Simulation summary

At the r2SCAN meta-GGA level, Y2ZrCu6 [P6/mmm] shows an energy of formation of -0.2 eV per atom.

According to r2SCAN meta-GGA, Nb2VB4 [Immm] has an energy of formation of -0.8 eV per atom.